DFT results

compound  symmetry  functional  volume [Å³/atom]
Lu2S3  #70  r²SCAN+rVV10  24
ZnSi2N2  #61  r2SCAN  16
Ru15Sr8As16  #115  r2SCAN  20
HfGa5ZnN7  #1  r2SCAN  12